Computed values

low-density amorphous InGaZnO4 (5.53 g/cm³), O atom (bonded to 3 In and 1 Ga; 3.41 Å from the defect) at an O vacancy holding two H (charge +2; as one H on metal and a hydroxyl; the missing O was bonded to 1 In, 1 Ga and 1 Zn; nearest metals Zn at 1.9 Å, In at 2.1 Å, Ga at 2.7 Å, Zn at 3.4 Å and Zn at 3.4 Å) by r2SCAN meta-GGA (remark: such values missed their lab check; a learned potential made the glass) → quadrupole coupling C_Q of ¹⁷O 1.91 MHz, field-gradient asymmetry η 0.78
amorphous SiO2 with 4.1 OH groups per square nanometer, reaction O-H* + SiMe2(NMe2)2 → O-SiMe2(NMe2)* + HNMe2 (first ligand exchange), surface supercell of 1.45 nm² by HSE06-D3(BJ)//r²SCAN+rVV10 (remark: r2SCAN+rVV10 missed its lab check on barriers; a higher saddle may lie on the way; one patch of a glass that a learned potential made; other bonds change too; the saddle covers only a later part of the step) → reverse barrier (from the adsorbed products) 1.06 eV, overall barrier (largest rise from any state to a later one, desorption included) 0.80 eV